DFT results

Zr₄Hf₂Sc in R3̄m, (101̄1) surface plane, 8.2 Å thick film by HSE => density of states within about 0.2 eV of the Fermi level 1.121 states/eV per atom
RhAuO₂ in P6₃/mmc by GGA-PBEsol (remark: doubtful: two programs disagree under PBEsol) => formation energy -0.53 eV per atom
ZnAu₃Y₄ in P4/mmm, Va_Au⁰ (8-fold site), 32 atoms/cell by HSE (remark: doubtful) => density of states within about 0.4 eV of the Fermi level 0.467 states/eV per atom
VMg₅O₆ in C2/m, (010) surface plane, 9.0 Å thick film by r2SCAN+D3(BJ)-ATM => largest spin moment on one atom 1.909 μB
Sn₄Ni in P4/nbm, (100) surface plane, 9.4 Å thick film by GGA-PBEsol => work function 4.29 eV
In₄Cu₅Ni₃ in P3̄m1, (101̄0) surface plane, 11.1 Å thick film by HSE => computed band gap 0.00 eV
GaSrP in Pnma, (010) surface plane, 9.1 Å thick film by HSE (remark: doubtful: it includes the strain energy of another functional's geometry) => surface energy 0.84 J/m²
InAl3P2As2 in R3m, Se substituting for P (site 3 of 4), 25% Se by r²SCAN => lattice constant a 4.012 Å, lattice constant c 81.37 Å, mean distance from the doped site to its 4 nearest neighbours 2.688 Å, change in volume per atom 2.925 %
Co₃Fe in P3̄m1, Ru_Fe, 12.5% Ru-doped by N12 => density of states within about 0.4 eV of the Fermi level 1.288 states/eV per atom, spin polarisation near the Fermi level -18.66 %, net spin moment of the cell 31.98 μB, largest spin moment on one atom 1.522 μB
KNaSrCaBr6 in R3 by GGA-PBEsol => density 3.266 g/cm³, mean distance to the nearest neighbour 2.934 Å, lattice constant a 7.680 Å, lattice constant c 19.98 Å, mean distance from Sr to its 6 nearest neighbours 3.015 Å, mean distance from Ca to its 6 nearest neighbours 2.886 Å
WZrGe in Pnma, (100) surface plane, 14.0 Å thick film by HSEsol+SOC (remark: doubtful: it includes the strain energy of another functional's geometry) => surface energy 3.29 J/m²
PtFeHf₂Sb₂ in I4̄2d by HSE (remark: doubtful: it includes the strain energy of another functional's geometry) => formation energy -0.68 eV per atom
Fe₂YGeP in I4mm, (100) surface plane, 3.9 Å thick film by HSE (remark: doubtful: it includes the strain energy of another functional's geometry) => surface energy 1.04 J/m²
IrHf₂ in I4/mmm by SG4 => formation energy -0.65 eV per atom
Mo₂V in I4/mmm, Va_Mo⁰, 27 atoms/cell by GGA-PBEsol => density of states within about 0.4 eV of the Fermi level 0.769 states/eV per atom
Co2PdPtNi5 in Cm by SevenNet-0 (machine-learned potential) => shear modulus (Hill average) 65.46 GPa, Young's modulus (Hill average) 179.8 GPa, highest zone-centre vibration of the computed cell 263.8 cm⁻¹, energy of mixing from Co2Pt2Ni5 and Co2Pd2Ni5 in the C2/m structure -5.254 meV/atom, Poisson's ratio (Hill average) 0.374, longitudinal speed of sound in a polycrystal 5.432 km/s